DFT results

When a free-standing (010) slab of polar orthorhombic (Pca21) HfO2 with 6 cation layers (polar axis c, 2×1 cell, bare, doped with 2 Gd for Hf and 1 O vacancy per 53 Å² cell, dopants in the outermost cation layer at the face with the higher vacuum level before doping) is calculated with one-shot HSE06 on r2SCAN+rVV10 orbitals and geometries (remark: the same calculation in r2SCAN+rVV10 missed its lab check; includes the doped film's leaving its phase with the dopants in the middle), the energy change on dopant segregation from the film center (negative if energetically preferred) is 0.283 eV per Gd.